First-principles data

## K2CeUO6 (Fm-3m, cubic)
r²SCAN results
calculated direct band gap: 2.21 eV
calculated band gap in the presence of spin-orbit coupling: 1.71 eV